Computed values

## Bi4Ca12K3Se3Br9 (space group Pm-3n), Na replacing Ca
r2SCAN, against HSE06's band edges results
EA − EV: 0.32 eV
distance of the deepest charge transition level from the closer band edge: 0.32 eV
acceptor-related emission peak energy: 1.61 eV
classical energy barrier to non-radiative capture at the defect: 1.66 eV

## Al4Y4O11 (space group P1)
r2SCAN meta-GGA results
formation enthalpy: -3.46 eV/atom

## Ir8Ni12FeRe2B6 (space group Fm-3m)
r2SCAN meta-GGA results
formation enthalpy: -0.21 eV/atom

## BeSiN2 (space group Pca21)
HSE06 hybrid DFT results
total magnetic moment per atom: 0.00 μB per atom

## Ni37Os2O40 (space group P-1)
r2SCAN+U results
total magnetic moment per atom: 0.05 μB per atom

## Pd3Nb (space group P63/mmc)
DFT (PBEsol) results
shear modulus: 93 GPa
Young's modulus: 245 GPa

## Ga3Cu12Rh (space group P4/mmm), (114) surface plane, slab: large
r2SCAN meta-GGA results
E_ads(H) from r2SCAN: -0.64 eV
CH3 adsorption energy (r2SCAN): 0.65 eV
r²SCAN adsorption energy difference ΔE_H − ΔE_CH3: -1.29 eV

## Ga2ZnBa2N4 (space group P21/c)
r2SCAN meta-GGA results
total magnetic moment per atom: 0.00 μB per atom

## ScTiPd2Sn2 (space group P-4m2), (101) surface
DFT-LDA results
γ_surf: 1.55 J m-2

## Cd4SeS3 (space group R-3m)
r2SCAN meta-GGA results
shear modulus: 37 GPa
Young's modulus: 97 GPa

## Zr2PbGeO8 (space group I-42m)
r2SCAN meta-GGA results
formation enthalpy: -2.53 eV/atom

## LuAu3O6 (space group C2/m)
r2SCAN meta-GGA results
calculated band gap: 1.38 eV

## SrZnO2 (space group P4/mmm)
r2SCAN meta-GGA results
mass per unit volume: 5.58 g/cc
formation energy with respect to competing phases: 164 meV/atom
cohesive energy: 4.40 eV/atom

## MgSe (space group P63/mmc)
r2SCAN meta-GGA results
shear modulus: 19 GPa
Young's modulus: 50 GPa

## InSeS (space group P21/c), (102) surface plane
r2SCAN+rVV10 results
γ_surf: 0.48 J m-2

## Bi3Cu4Ni4Sb (space group Fm-3m)
r2SCAN+rVV10 results
formation enthalpy: 0.02 eV/atom